{"compound": "intermetallic ScMgZn2", "space_group": "No. 225", "method": "r2SCAN", "partial DOS of Sc 3d states at EF per eV and Sc atom": 0.68, "partial DOS of Zn 3d states at EF per eV and Zn atom": 0.007}
{"compound": "strontium nickel boride Sr2NiB10", "space_group": "No. 55", "method": "r2SCAN", "partial DOS of Sr 4d states at EF per eV and Sr atom": 0.049, "partial DOS of Ni 3d states at EF per eV and Ni atom": 0.14, "partial DOS of B 2p states at EF per eV and B atom": 0.055}
{"compound": "francium americium telluride FrAmTe2", "space_group": "No. 166", "method": "r²SCAN+rVV10", "partial DOS of Am 6d states at EF per eV and Am atom": 0.10, "partial DOS of Am 5f states at EF per eV and Am atom": 1.94, "partial DOS of Te 5s states at EF per eV and Te atom": 0.005, "partial DOS of Te 5p states at EF per eV and Te atom": 0.46}
{"compound": "intermetallic HfCrAl", "space_group": "No. 74", "method": "r2SCAN", "partial DOS of Hf 5d states at EF per eV and Hf atom": 1.31, "partial DOS of Cr 3d states at EF per eV and Cr atom": 0.67, "partial DOS of Al 3p states at EF per eV and Al atom": 0.26}
{"compound": "intermetallic Y3AuZn3", "space_group": "No. 44", "method": "r2SCAN", "partial DOS of Y 4d states at EF per eV and Y atom": 1.12, "partial DOS of Au 5d states at EF per eV and Au atom": 0.069, "partial DOS of Zn 3d states at EF per eV and Zn atom": 0.012}
{"compound": "ScAg6Zn5", "space_group": "Cmmm", "method": "r2SCAN", "partial DOS of Sc 3d states at EF per eV and Sc atom": 1.05, "partial DOS of Ag 4d states at EF per eV and Ag atom": 0.044, "partial DOS of Zn 3d states at EF per eV and Zn atom": 0.005}
{"compound": "scandium copper silicide Sc3CuSi3", "space_group": "No. 12", "method": "r2SCAN", "partial DOS of Sc 3d states at EF per eV and Sc atom": 0.75, "partial DOS of Cu 3d states at EF per eV and Cu atom": 0.091, "partial DOS of Si 3p states at EF per eV and Si atom": 0.14}
{"compound": "strontium iron platinum oxide Sr3Fe2PtO9", "space_group": "No. 164", "method": "r²SCAN+U", "partial DOS of Sr 4d states at EF per eV and Sr atom": 0.053, "partial DOS of Fe 3d states at EF per eV and Fe atom": 0.12, "partial DOS of Pt 5d states at EF per eV and Pt atom": 1.60, "partial DOS of O 2p states at EF per eV and O atom": 0.36}
{"compound": "intermetallic Ba3Ca2Au4Zn2", "space_group": "No. 164", "method": "r2SCAN", "partial DOS of Ba 5d states at EF per eV and Ba atom": 0.78, "partial DOS of Ca 3d states at EF per eV and Ca atom": 0.31, "partial DOS of Au 5d states at EF per eV and Au atom": 0.033, "partial DOS of Zn 3d states at EF per eV and Zn atom": 0.004}
{"compound": "La5Ni2Au5", "space_group": "C2/m", "method": "r2SCAN", "partial DOS of La 5d states at EF per eV and La atom": 0.86, "partial DOS of La 4f states at EF per eV and La atom": 0.094, "partial DOS of Ni 3d states at EF per eV and Ni atom": 0.39, "partial DOS of Au 5d states at EF per eV and Au atom": 0.063}
{"compound": "YbRu2", "space_group": "P63/mmc", "method": "r2SCAN", "partial DOS of Yb 5d states at EF per eV and Yb atom": 0.29, "partial DOS of Yb 4f states at EF per eV and Yb atom": 2.54, "partial DOS of Ru 4d states at EF per eV and Ru atom": 1.07}
{"compound": "BaIr3Ge2", "space_group": "P6/mmm", "method": "r2SCAN", "partial DOS of Ba 5d states at EF per eV and Ba atom": 0.15, "partial DOS of Ir 5d states at EF per eV and Ir atom": 0.33, "partial DOS of Ge 4s states at EF per eV and Ge atom": 0.029, "partial DOS of Ge 4p states at EF per eV and Ge atom": 0.21}
{"compound": "intermetallic VNiPd", "space_group": "No. 59", "method": "r2SCAN", "partial DOS of V 3d states at EF per eV and V atom": 1.07, "partial DOS of Ni 3d states at EF per eV and Ni atom": 0.44, "partial DOS of Pd 4d states at EF per eV and Pd atom": 0.25}
{"compound": "niobium iridium antimonide Nb6IrSb", "space_group": "No. 200", "method": "r2SCAN", "partial DOS of Nb 4d states at EF per eV and Nb atom": 1.14, "partial DOS of Ir 5d states at EF per eV and Ir atom": 0.80, "partial DOS of Sb 5s states at EF per eV and Sb atom": 0.043, "partial DOS of Sb 5p states at EF per eV and Sb atom": 0.25}
{"compound": "Y3AlN", "space_group": "Cmcm", "method": "r2SCAN", "partial DOS of Y 4d states at EF per eV and Y atom": 0.51, "partial DOS of Al 3p states at EF per eV and Al atom": 0.16, "partial DOS of N 2p states at EF per eV and N atom": 0.027}
{"compound": "intermetallic TaVIrPt", "space_group": "No. 47", "method": "r2SCAN", "partial DOS of Ta 5d states at EF per eV and Ta atom": 0.50, "partial DOS of V 3d states at EF per eV and V atom": 0.93, "partial DOS of Ir 5d states at EF per eV and Ir atom": 0.24, "partial DOS of Pt 5d states at EF per eV and Pt atom": 0.16}
{"compound": "V4Cr3Pt", "space_group": "P4/mmm", "method": "r2SCAN", "partial DOS of V 3d states at EF per eV and V atom": 0.83, "partial DOS of Cr 3d states at EF per eV and Cr atom": 0.26, "partial DOS of Pt 5d states at EF per eV and Pt atom": 0.40}
{"compound": "TiAsSe", "space_group": "No. 71", "method": "r2SCAN", "partial DOS of Ti 3d states at EF per eV and Ti atom": 0.26, "partial DOS of As 4s states at EF per eV and As atom": 0.002, "partial DOS of As 4p states at EF per eV and As atom": 0.11, "partial DOS of Se 4p states at EF per eV and Se atom": 0.087}
{"compound": "ordered Ba0.8Sr0.2In", "space_group": "No. 123", "method": "r2SCAN", "partial DOS of Ba 5d states at EF per eV and Ba atom": 0.085, "partial DOS of Sr 4d states at EF per eV and Sr atom": 0.10, "partial DOS of In 5s states at EF per eV and In atom": 0.007, "partial DOS of In 5p states at EF per eV and In atom": 0.11}
{"compound": "intermetallic Ru5CuGa6", "space_group": "No. 71", "method": "r2SCAN", "partial DOS of Ru 4d states at EF per eV and Ru atom": 0.60, "partial DOS of Cu 3d states at EF per eV and Cu atom": 0.12, "partial DOS of Ga 4s states at EF per eV and Ga atom": 0.010, "partial DOS of Ga 4p states at EF per eV and Ga atom": 0.11}
{"compound": "Sc4P2SeS", "space_group": "No. 119", "method": "r2SCAN", "partial DOS of Sc 3d states at EF per eV and Sc atom": 0.63, "partial DOS of P 3p states at EF per eV and P atom": 0.066, "partial DOS of Se 4p states at EF per eV and Se atom": 0.059, "partial DOS of S 3p states at EF per eV and S atom": 0.053}
{"compound": "intermetallic Sc2IrPd3Sn4", "space_group": "No. 115", "method": "r2SCAN", "partial DOS of Sc 3d states at EF per eV and Sc atom": 1.29, "partial DOS of Pd 4d states at EF per eV and Pd atom": 0.23, "partial DOS of Ir 5d states at EF per eV and Ir atom": 0.73, "partial DOS of Sn 5s states at EF per eV and Sn atom": 0.048, "partial DOS of Sn 5p states at EF per eV and Sn atom": 0.40}
{"compound": "intermetallic La2NiZn3Ga4", "space_group": "No. 115", "method": "r2SCAN", "partial DOS of La 5d states at EF per eV and La atom": 0.72, "partial DOS of La 4f states at EF per eV and La atom": 0.083, "partial DOS of Ni 3d states at EF per eV and Ni atom": 0.74, "partial DOS of Zn 3d states at EF per eV and Zn atom": 0.015, "partial DOS of Ga 4s states at EF per eV and Ga atom": 0.039, "partial DOS of Ga 4p states at EF per eV and Ga atom": 0.35}
{"compound": "intermetallic SrPt2Al", "space_group": "No. 62", "method": "r2SCAN", "partial DOS of Sr 4d states at EF per eV and Sr atom": 0.20, "partial DOS of Pt 5d states at EF per eV and Pt atom": 0.17, "partial DOS of Al 3p states at EF per eV and Al atom": 0.33}